Simulation summary

| Formula | Case | Theory | Remark | O 1s XPS binding energy shift (initial-state approximation) referenced to the mean of all O sites in the defect-free film [eV] | O 1s binding energy shift in the initial-state approximation, relative to the same atom without the defect [eV] |
|---|---|---|---|---|---|
| amorphous InGaZnO4 | O atom (bonded to 1 In, 1 Ga and 2 Zn; 3.89 Å from the defect) at interstitial H (charge -1; as H on metal; nearest metals Ga at 1.6 Å, Zn at 1.8 Å, Zn at 2.9 Å, Zn at 3.2 Å and Zn at 3.3 Å) | r2SCAN | not checked against measurements; a learned potential made the glass; the structure isn't a minimum in HSE06; usually not the lowest form at this charge; without the cell's charged background, about 0.2 eV higher per unit of positive charge; with the core hole its sign may differ | 0.05 | 0.01 |